Computed values

As measured, CeO2 (Fm-3m) has an electron affinity of 4 eV (from conduction band minimum versus vacuum).
Q: What does HSEsol give for a (111) slab of fluorite CeO2 (thickness t = 12.5 Å)?
A: The electron affinity χ is 3.76 eV.

Q: What does PBEsol give for the (10-10) surface of LiIO3 [P63] (14.0 Å film)?
A: The electron affinity χ is 2.91 eV.

Q: What does HSE06+D3 give for a two-dimensional crystal of CdAt2 [P-3m1] (3-layer stack)?
A: The electron affinity χ is 3.93 eV.

Q: What does PBEsol give for a (100) slab of CsPb2F5 [I4/mmm] (thickness t = 4.7 Å) (remark: doubtful: the cells may differ in a second way, such as a distortion that only some of them made, so their differences needn't come from the stated change)?
A: The electron affinity χ is 1.27 eV.

Q: What does rVV10 give for a sheet of W2S3Te [P2/m] (1 layer) (remark: doubtful)?
A: The electron affinity χ is 3.47 eV.

Q: What does HSE06+D3 give for a two-dimensional crystal of SnPtS2Se2 [Cm] (2-layer stack) (remark: doubtful)?
A: The electron affinity χ is 4.36 eV.

Q: What does HSE06 give for a (010) slab of InBiS2 [C2/m] (thickness t = 3.7 Å)?
A: The electron affinity χ is 4.55 eV.

Q: What does PBEsol+D3(BJ) give for a (11-20) film of BeZnS2 (about 7 Å thick ({110} on the underlying cubic axes))?
A: The electron affinity χ is 3.28 eV.

Task: estimate the HSE06 result for the (001) surface of SnNb2O6 [C2/c] (8.3 Å film).
Answer: electron affinity χ 3.93 eV

Task: estimate the HSE06 result for a (11-20) slab of YInSe2 [R3m] (thickness t = 6.1 Å).
Answer: electron affinity χ 2.65 eV

Q: What does HISS+SOC give for a (11-20) slab of Pb3SnS3Se [R3m] (thickness t = 8.4 Å)?
A: The electron affinity χ is 3.53 eV.

Task: estimate the HSE06+D3 result for a two-dimensional crystal of ordered MoS1.5Te0.5 [P2/m] (1-layer-thick film) (remark: doubtful).
Answer: electron affinity χ 4.42 eV

Task: estimate the AM05 result for the (010) surface of LaAuIn [Pnma] (9.6 Å film).
Answer: electron affinity χ 3.14 eV

Task: estimate the PBEsol result for the (010) surface of Mg2CdZnS4 [Cm] (4.0 Å film).
Answer: electron affinity χ 3.39 eV

Task: estimate the HSE06 result for a (11-20) slab of Zn3S2Te [P3m1] (thickness t = 5.9 Å).
Answer: electron affinity χ 3.21 eV

Task: estimate the r2SCAN result for a (10-11) slab of SrAl2Ge2O8 [P-3] (thickness t = 11.9 Å).
Answer: electron affinity χ 3.58 eV